At the r²SCAN+rVV10 level, Ba3Zn2As4 (No. 12) shows a plasma frequency along the b axis of 1.12 eV, a c-axis plasma frequency of 1.22 eV and a maximum plasma frequency over all directions of 1.22 eV.

According to r²SCAN+rVV10, Rb5Bi2Sb2 (No. 12) has a plasma frequency along the b axis of 1.70 eV, a c-axis plasma frequency of 0.64 eV and a maximum plasma frequency over all directions of 1.70 eV.